Simulation summary

PBEsol predicts that the (001) surface of MgAl in P2/m (7.6 Å thick film) has an electron work function of 3.73 eV.